{"formula": "HP-bismuth oxide", "sg": "P31c", "measured": "Bi2O3 (phase not stated): band gap 2.8 eV (n-type)", "xc": "HSE06 hybrid DFT", "computed band gap [eV]": 2.73}